Simulation summary

Compound	System	Theory	Remark	Result
4H-SiC	defect pair of a B dopant on a C site and a B dopant on a C site, 4H polytype, charge 0, on the C site with 4 Si at 1.89 Å, atom: Si with 2 C at 1.84 to 1.85 Å and 2 B at 1.97 to 1.98 Å, 2.0 Å from the defect	r2SCAN ΔSCF	such values missed their lab check; the frozen core may make Si's shifts 10 to 20% too large	ΔEB(Si 2p) relative to the same site in the perfect lattice -0.75 eV; Si 2p binding energy minus its site-averaged value in the defect-free lattice -0.73 eV; initial-state contribution to the Si 2p core-level shift relative to the same site in the perfect crystal -0.33 eV; final-state contribution to the Si 2p core-level shift relative to the same site in the perfect crystal -0.42 eV
Si₄O₅N₂ layer on the (001) surface of silicon	Si atom (bonded to 1 H at 1.50 Å and 3 Si at 2.32 to 2.36 Å; 4.6 Å from the defect's centre; 0.9 Å into the Si from the interface) at interstitial H (charge +1; 1.3 Å into the Si from the interface) in a stack	r2SCAN ΔSCF on HSE06 geometries	atoms' shifts narrowly missed their lab check; one small model of the interface; the frozen core made Si's shifts 12% too large in test molecules	change in the same atom's Si 2p binding energy on introducing the defect 0.30 eV
SiO2 on the polar faces of GaN	Si atom (bonded to 1 H at 1.48 Å and 3 O at 1.62 to 1.63 Å; 2.6 Å from the defect's centre; 2.3 Å into the amorphous SiO2 from the interface at the Ga face (0001) of GaN) at an O vacancy (charge +2; 2.5 Å into the amorphous SiO2 from the interface at the Ga face (0001) of GaN) in a stack	HSE06 ΔSCF	atoms' shifts narrowly missed their lab check; one small model of the interface; a bond of the stack has broken; this charge may be bound only by the small cell; the frozen core made Si's shifts 12% too large in test molecules	ΔEB(Si 2p) referenced to the average line position inside the a-SiO₂ layer without the defect -0.23 eV
layer of (001)-oriented m-HfO₂ with an amorphous SiO₂ underlayer	Si atom (bonded to 4 O at 1.58 to 1.80 Å; 3.1 Å from the defect's centre; 3.8 Å into the amorphous SiO2 from the interface) at an O vacancy (charge +2; 2.0 Å into the amorphous SiO2 from the interface) in a stack	HSE06 ΔSCF	atoms' shifts narrowly missed their lab check; one small model of the interface; atoms move off their sites; the frozen core made Si's shifts 12% too large in test molecules	change in the same atom's Si 2p binding energy on introducing the defect 1.94 eV
SiO₂ on (11̄00)-oriented SiC (4H polytype)	Si atom (bonded to 1 O at 1.76 Å and 3 C at 1.81 Å; 0.0 Å from the defect's centre; 0.6 Å into the 4H-SiC from the interface) at a Si dangling bond (backed by three C) (charge +1; 0.6 Å into the 4H-SiC from the interface) in a stack	HSE06 ΔSCF	atoms' shifts narrowly missed their lab check; one small model of the interface; the frozen core made Si's shifts 12% too large in test molecules	Si 2p binding energy shift with respect to the average in the interior of defect-free 4H-SiC 1.71 eV
Al₀.₂₅Ga₀.₇₅N/Si₃N₄ heterostructure formed on the polar surfaces of Al₀.₂₅Ga₀.₇₅N	Si atom (bonded to 4 N at 1.73 to 1.80 Å; 1.8 Å from the defect's centre; 1.2 Å into the amorphous Si3N4 from the interface at the N face (000-1) of Al0.25Ga0.75N) at an N dangling bond (backed by two Ga and one Al) (charge +1; 0.6 Å into the Al0.25Ga0.75N from the interface at the N face (000-1) of Al0.25Ga0.75N) in a stack	PBEsol ΔSCF on HSE06 geometries	atoms' shifts narrowly missed their lab check; one small model of the interface; the defect has rebonded away from its first site; the frozen core made Si's shifts 12% too large in test molecules	ΔEB(Si 2p) referenced to the average line position inside the a-Si₃N₄ layer without the defect 0.56 eV; silicon 2p chemical shift excluding final-state screening, referred to the average photoemission line inside the amorphous Si₃N₄ film without the defect 0.62 eV; screening contribution to the Si 2p binding-energy shift with respect to the average inside the a-Si₃N₄ without the defect -0.06 eV
SiO2 on Si0.75Ge0.25(001) strained to Si	Si atom (bonded to 2 Si at 2.35 Å and 1 Ge at 2.55 Å; 2.0 Å from the defect's centre; 7.9 Å into the Si0.75Ge0.25 from the interface) at a Si vacancy (charge 0; 8.9 Å into the Si0.75Ge0.25 from the interface) in a stack	PBEsol ΔSCF on HSE06 geometries	atoms' shifts narrowly missed their lab check; one small model of the interface; the alloy is an ordered stand-in; the frozen core made Si's shifts 12% too large in test molecules; not converged with the cell's size	change in the same atom's Si 2p binding energy on introducing the defect -0.11 eV; Si 2p binding-energy shift excluding final-state screening, vs. the same atom with no defect 0.34 eV
SiO2 on Si3N4	Si atom (bonded to 3 O at 1.62 to 1.68 Å and 1 Si at 2.48 Å; 1.3 Å from the defect's centre; 3.9 Å into the amorphous SiO2 from the interface) at an O vacancy (charge 0; 5.1 Å into the amorphous SiO2 from the interface) in a stack	PBEsol ΔSCF on HSE06 geometries	atoms' shifts narrowly missed their lab check; one small model of the interface; the frozen core made Si's shifts 12% too large in test molecules	change in the same atom's Si 2p binding energy on introducing the defect -0.55 eV; Si 2p binding-energy shift excluding final-state screening, vs. the same atom with no defect -0.04 eV; ΔEB^final(Si 2p), screening term only, vs. the same atom without the defect -0.51 eV
SiO₂/Si(111) stack (structure 2)	Si atom (bonded to 3 O at 1.61 to 1.63 Å and 1 Si at 2.34 Å; 4.0 Å from the defect's centre; 0.6 Å into the amorphous SiO2 from the interface) at a Si dangling bond (backed by three O) (charge 0; spin moment 1 μB; 1.2 Å into the amorphous SiO2 from the interface) in a stack	HSE06 ΔSCF	atoms' shifts narrowly missed their lab check; one small model of the interface; the mean of any spin-split line; the frozen core made Si's shifts 12% too large in test molecules; includes this model's interface dipole	Si 2p CLS vs. the average BE inside defect-free Si 2.57 eV
HfO₂/SiO₂ (IL)/Si(001)	Si atom (bonded to 1 O at 1.61 Å and 3 Si at 2.32 to 2.33 Å; bonded to the added O; 5.6 Å into the Si from the Si/SiO2 interface at the channel's upper face) at interstitial O (charge 0; 6.5 Å into the Si from the Si/SiO2 interface at the channel's upper face) in a stack	HSE06 ΔSCF	atoms' shifts narrowly missed their lab check; one small model of the interface; the frozen core made Si's shifts 12% too large in test molecules	Si 2p CLS vs. the average BE inside defect-free Si 0.55 eV
HfO₂/SiO₂ on strained Si₀.₇₅Ge₀.₂₅(001) with the in-plane lattice constant of Si	Si atom (bonded to 3 Si at 2.30 to 2.33 Å; 2.6 Å from the defect's centre; 4.6 Å into the Si0.75Ge0.25 from the Si0.75Ge0.25/SiO2 interface at the channel's upper face) at C on Si's site with added H (charge -1; 3.0 Å into the Si0.75Ge0.25 from the Si0.75Ge0.25/SiO2 interface at the channel's upper face) in a stack	r2SCAN ΔSCF on HSE06 geometries	atoms' shifts narrowly missed their lab check; one small model of the interface; the alloy is an ordered stand-in; the frozen core made Si's shifts 12% too large in test molecules	change in the same atom's Si 2p binding energy on introducing the defect -1.56 eV